DFT results

parallel bilayer of SnS2 on GaSe midway between AbbA BcA and AbbA CaB stacking, stacking listed bottom to top, anions in uppercase, layers strained to a common in-plane lattice constant by DFT-LDA (remark: not checked against measurements) -> E − E(AbbA BcA) 22.08 meV per unit cell, interlayer distance between facing atomic planes 3.087 Å, electrostatic potential difference (vacuum above minus vacuum below) -101.5 mV
a parallel bilayer of CdBr2 on InSe midway between AbbA BcA and AbbA CaB stacking, sites lettered from the bottom, anions in capitals, strained to a common lattice by HSE06-D3(BJ) on r²SCAN+rVV10 geometries (remark: not checked against measurements; sensitive to the layer spacing, which this method didn't relax) -> E − E(AbbA BcA) 20.18 meV per unit cell
parallel bilayer of CdI2-type PbCl2 on InSe in AbbA CaB stacking, stacking listed bottom to top, anions in uppercase, layers strained to a common in-plane lattice constant by rev-vdW-DF2 (remark: not checked against measurements; sensitive to the choice of valence shells) -> E − E(AbbA BcA) -8.09 meV per unit cell, interlayer distance between facing atomic planes 2.898 Å
parallel bilayer of CdI2-type CaCl2 on InSe in AbbA AbC stacking, stacking listed bottom to top, anions in uppercase, layers strained to a common in-plane lattice constant by HSE06-D3(BJ) on r²SCAN+rVV10 geometries (remark: not checked against measurements; sensitive to the layer spacing, which this method didn't relax) -> E − E(AbbA BcA) 99.82 meV per unit cell